Simulation summary

We ran r²SCAN+rVV10 on Rb2NpPu2S6 (C2/m, No. 12) and found that its electron effective mass is 6.80 m_e.

When MnScO3 (P21/c) is calculated with r²SCAN+U, the effective density of valence states at 300 K is 4.9e+20 per cm³, the distance to the next valence band of its spin is 0.00 eV and the distance to the valence top of the other spin is 1.60 eV.

We ran r²SCAN on Ca2Si3 (Cmcm) and found that its absorption of a small sphere in water (400 to 700 nm) is 16 μm²/μm³ and its absorption of a small sphere in water (700 to 1350 nm) is 11 μm²/μm³.

We ran r²SCAN on Ca2Pd6BSb (R-3m, No. 166) (remark: metallic, and in good metals electrons carry most of the heat) and found that its bulk over shear modulus is 2.89, its longitudinal sound speed is 4.42 km/s, its transverse sound speed is 2.15 km/s, its mean sound speed is 2.42 km/s, its Debye temperature is 271 K and its minimum lattice thermal conductivity is 0.69 W/(m K).

When Y5ScMg4 (P4/mmm, No. 123) is calculated with r²SCAN, the field gradient Vzz (Sc) is 1.00 ×10²¹ V/m², the field gradient's asymmetry (Sc) is 0.00, the quadrupole coupling size (Sc) is 5.34 MHz and the highest NQR line (Sc) is 1.14 MHz.

We ran r²SCAN on PdPt2 (I4/mmm, No. 139) and found that its nearest neighbours (Pd–Pd) is 2.77 Å and its nearest neighbours (Pt–Pt) is 2.77 Å.

When YSc3S4 (Cmmm, No. 65) is calculated with r²SCAN, the shear modulus is 56.3 GPa, the Young's modulus is 143 GPa, the Poisson ratio is 0.27, the density is 3.94 g/cm³, the hydrostatic bulk modulus is 104 GPa and the universal anisotropy index is 1.7.

We ran r²SCAN on Mn7Co (Im-3m, No. 229) and found that its mean Bader basin volume (Mn) is 13.8 Å³ and its mean Bader basin volume (Co) is 14.8 Å³.

We ran r²SCAN+U+rVV10 on Tl2CaMnBr6 (R-3, No. 148) and found that its mean Bader charge (Tl) is 0.73 e, its mean Bader charge (Ca) is 1.55 e, its mean Bader charge (Mn) is 1.38 e and its mean Bader charge (Br) is -0.73 e.

When Na2PbNpO6 (P21/c, No. 14) is calculated with r²SCAN, the mean Bader basin volume (Na) is 8.4 Å³, the mean Bader basin volume (Pb) is 13.8 Å³, the mean Bader basin volume (Np) is 13.9 Å³ and the mean Bader basin volume (O) is 14.8 Å³.

We ran r²SCAN on Y5AgZn4 (P4/mmm, No. 123) and found that its mean Bader charge (Y) is 1.50 e, its mean Bader charge (Ag) is -1.58 e and its mean Bader charge (Zn) is -1.49 e.

We ran r²SCAN+U on Li2MgMnF6 (R3) and found that its formation energy is -3.3 eV/atom.

When Ti2RhZn (P4/mmm) is calculated with r²SCAN, the mean Bader charge (Ti) is 1.33 e, the mean Bader charge (Rh) is -1.81 e and the mean Bader charge (Zn) is -0.84 e.

When Ca3ZnIn3Ge2 (P-62m, No. 189) is calculated with r²SCAN (remark: metallic, and in good metals electrons carry most of the heat), the bulk over shear modulus is 1.58, the longitudinal sound speed is 4.31 km/s, the transverse sound speed is 2.52 km/s, the mean sound speed is 2.80 km/s, the Debye temperature is 290 K and the minimum lattice thermal conductivity is 0.63 W/(m K).

When Sr2AgZn7 (P-4m2, No. 115) is calculated with r²SCAN, the width of hyperbolic range is 0.00 eV and the mean interband ε2 from 800 to 2500 nm is 37.

When Tm2Ni2In (Cmmm) is calculated with r²SCAN, the absorption of a small sphere in water (400 to 700 nm) is 19 μm²/μm³ and the absorption of a small sphere in water (700 to 1350 nm) is 5.9 μm²/μm³.